{"compound": "Fr2TlEuF6", "space_group": "Fm-3m", "method": "HSE06", "theoretical minimum vertical gap between the valence and conduction bands [eV]": 3.19}
{"compound": "In6MoO12", "space_group": "R-3", "method": "r²SCAN", "electron occupation of the 5s subshell per indium atom": 0.5, "barycentre of the filled part of the In 5s band referenced to the valence band edge Ev [eV]": -4.60, "electron occupation of the 5p subshell per indium atom": 0.7, "barycentre of the filled part of the In 5p band referenced to the valence band edge Ev [eV]": -2.89, "electron occupation of the 4d subshell per molybdenum atom": 3.3, "barycentre of the filled part of the Mo 4d band referenced to the valence band edge Ev [eV]": -3.95}
{"compound": "KLa2AgS4", "space_group": "Cmcm", "method": "r2SCAN+rVV10", "average QTAIM charge of K [e]": 0.84, "average QTAIM charge of Ag [e]": 0.26, "average QTAIM charge of La [e]": 1.90, "average QTAIM charge of S [e]": -1.23}
{"compound": "BaAu2SiS4", "space_group": "I222", "method": "r2SCAN+rVV10 shifted to the HSE06 gap", "refractive index n (λ → ∞)": 2.48, "ion-clamped dielectric constant": 6.17, "refractive index at a wavelength of 589 nm": 2.67, "birefringence in the long-wavelength limit": 0.112, "Δn at 589 nm": 0.057, "direct absorption edge (α = 1 μm⁻¹) [eV]": 2.79}
{"compound": "Mg4Te3Se", "space_group": "P-4m2", "method": "GW (G0W0 from r2SCAN)", "theoretical energy band gap [eV]": 3.94}
{"compound": "La3Ir8Sn", "space_group": "R3m", "method": "r²SCAN", "ΔHf [eV/atom]": -0.55}
{"compound": "Sc2Rh5Te", "space_group": "Pbam", "method": "r²SCAN", "CIE L*": 81, "CIE 1976 a* coordinate": -2, "CIE b*": 4, "colour coordinate C* (CIELAB)": 4}
{"compound": "SrPtGeO5", "space_group": "C2/c", "method": "r²SCAN", "ΔHf [eV/atom]": -1.78}
{"compound": "CaZnPI", "space_group": "R-3m", "method": "r2SCAN+rVV10 shifted to the HSE06 gap", "refractive index n (λ → ∞)": 2.53, "ion-clamped dielectric constant": 6.40, "refractive index at a wavelength of 589 nm": 2.74, "birefringence in the long-wavelength limit": 0.083, "Δn at 589 nm": 0.153, "direct absorption edge (α = 1 μm⁻¹) [eV]": 2.60}
{"compound": "La3MgNi3", "space_group": "Cmcm", "method": "r²SCAN", "g(EF) [per eV per atom]": 0.83}
{"compound": "Ca2Ni", "space_group": "C2/m", "method": "r2SCAN+rVV10", "resistivity–mean free path product along the worst axis [×10⁻¹⁶ Ω m²]": 32.9}
{"compound": "Li6AsP", "space_group": "P-6m2", "method": "r2SCAN+SOC", "spin-orbit-induced spin splitting in the valence band [meV]": 0.00, "spin splitting ΔCB [meV]": 1}
{"compound": "Y2Ir3ZnSi4", "space_group": "P-4m2", "method": "r²SCAN", "plasma energy ħω_p [eV]": 4.26, "root mean square (RMS) electron velocity on the Fermi surface [×10⁵ m/s]": 5.10, "ρ·λ [×10⁻¹⁶ Ω m²]": 14.9, "ωp,min [eV]": 2.64, "max. plasma freq. [eV]": 4.87, "resistivity–mean free path product along the best axis [×10⁻¹⁶ Ω m²]": 11.4}
{"compound": "LiTlPb2Br6", "space_group": "R3", "method": "r2SCAN+rVV10", "average volume of lithium atoms by Bader partitioning [Å3]": 4.1, "average volume of thallium atoms by Bader partitioning [Å3]": 32.3, "average volume of lead atoms by Bader partitioning [Å3]": 25.6, "average volume of bromine atoms by Bader partitioning [Å3]": 40.4}
{"compound": "KIn(TeO3)2", "space_group": "Pnma", "method": "HSE06", "theoretical minimum vertical gap between the valence and conduction bands [eV]": 4.11, "theoretical fundamental gap including spin–orbit effects [eV]": 4.10, "theoretical SOC-corrected minimum direct gap [eV]": 4.10}
{"compound": "Sn6Te3Se2S", "space_group": "C2/m", "method": "r2SCAN+rVV10", "plasmonic quality factor −ε1/ε2 at 633 nm": 0.08, "opaque-surface solar absorptance α_sol [%]": 36, "T_vis of a 10 nm film [%]": 10, "spectral width of the indefinite-permittivity range [eV]": 0.00, "mean interband ε″ (800–2500 nm)": 29}
{"compound": "Ti3Co2Ga", "space_group": "P4/mmm", "method": "r²SCAN", "g(EF) [per eV per atom]": 0.57}
{"compound": "C8H3ClO3", "space_group": "P-1", "method": "r2SCAN+rVV10", "electron occupation of the 2p subshell per carbon atom": 2.5, "barycentre of the filled part of the C 2p band referenced to the valence band edge Ev [eV]": -4.97, "electron occupation of the 1s subshell per hydrogen atom": 0.7, "barycentre of the filled part of the H 1s band referenced to the valence band edge Ev [eV]": -5.52, "electron occupation of the 2p subshell per oxygen atom": 4.5, "barycentre of the filled part of the O 2p band referenced to the valence band edge Ev [eV]": -3.83}
{"compound": "TiCo3Ir2Al2", "space_group": "P-4m2", "method": "r²SCAN", "optical absorption per unit volume of a small spherical particle in water between 400 and 700 nm [μm²/μm³]": 9.4, "optical absorption per unit volume of a small spherical particle in water between 700 and 1350 nm [μm²/μm³]": 3.2}
{"compound": "Sc3MgNi", "space_group": "P21/m", "method": "r²SCAN", "plasma energy ħω_p [eV]": 1.79, "root mean square (RMS) electron velocity on the Fermi surface [×10⁵ m/s]": 2.00, "ρ·λ [×10⁻¹⁶ Ω m²]": 35.0, "ωp,min [eV]": 1.34, "max. plasma freq. [eV]": 1.98, "resistivity–mean free path product along the best axis [×10⁻¹⁶ Ω m²]": 29.6}
{"compound": "Zr4AsP3", "space_group": "R-3m", "method": "r²SCAN", "average volume of zirconium atoms by Bader partitioning [Å3]": 13.8, "average volume of arsenic atoms by Bader partitioning [Å3]": 26.0, "average volume of phosphorus atoms by Bader partitioning [Å3]": 23.6}
{"compound": "tin(II) phenylphosphonate (C6H5O3PSn)", "space_group": "Cc", "method": "r2SCAN+rVV10", "elastic constant C11 [GPa]": 39.6, "elastic constant C12 [GPa]": 12.3, "elastic constant C13 [GPa]": 15.3, "elastic constant C22 [GPa]": 11.3, "elastic constant C23 [GPa]": 8.1, "elastic constant C33 [GPa]": 26.2}
{"compound": "YRuB2", "space_group": "Pnma", "method": "r²SCAN", "elastic constant C44 [GPa]": 137, "elastic constant C55 [GPa]": 123, "elastic constant C66 [GPa]": 92.7}
{"compound": "Sc6CrTe2", "space_group": "P-62m", "method": "r²SCAN", "elastic constant C11 [GPa]": 119, "elastic constant C12 [GPa]": 49.7, "elastic constant C13 [GPa]": 43.3, "elastic constant C33 [GPa]": 93.1, "elastic constant C44 [GPa]": 55.7}
{"compound": "SrNiGa6", "space_group": "P4/mmm", "method": "r²SCAN", "ΔHf [eV/atom]": -0.42}
{"compound": "CuAgSn", "space_group": "Immm", "method": "r²SCAN", "absorptive part of the interband relative permittivity at 0.5 eV": 133, "absorptive part of the interband relative permittivity at 0.75 eV": 79, "absorptive part of the interband relative permittivity at 1 eV": 48, "absorptive part of the interband relative permittivity at 1.25 eV": 34, "absorptive part of the interband relative permittivity at 1.5 eV": 20, "absorptive part of the interband relative permittivity at 2 eV": 8.6}
{"compound": "YAu6Al", "space_group": "C2/m", "method": "r²SCAN", "optical absorption per unit volume of a small spherical particle in water between 400 and 700 nm [μm²/μm³]": 21, "optical absorption per unit volume of a small spherical particle in water between 700 and 1350 nm [μm²/μm³]": 3.4}
{"compound": "CeAl2CmO6", "space_group": "Imm2", "method": "HSE06", "theoretical energy band gap [eV]": 3.43}
{"compound": "YHfRu2", "space_group": "Fm-3m", "system": "99Ru Mössbauer spectrum", "method": "r²SCAN", "δIS (Ru, rel. to Ru metal) [mm/s]": -0.15, "electric quadrupole interaction parameter eQV_zz for ruthenium [mm/s]": 0.00}
{"compound": "Y8Ni2S", "space_group": "C2/m", "method": "r²SCAN", "Vzz(Ni) [×10²¹ V/m²]": 6.73, "EFG asymmetry (Ni)": 0.64, "magnitude of e²qQ/h at the Ni site [MHz]": 26.3, "highest nuclear quadrupole resonance frequency of nickel [MHz]": 14.1, "Vzz(S) [×10²¹ V/m²]": 1.50, "EFG asymmetry (S)": 0.50}
{"compound": "K2ReS4", "space_group": "P2_1/m", "method": "HSE06", "theoretical energy band gap [eV]": 0.56}
{"compound": "C6H9N7O3", "space_group": "P-1", "method": "r2SCAN+rVV10", "theoretical minimum vertical gap between the valence and conduction bands [eV]": 2.47}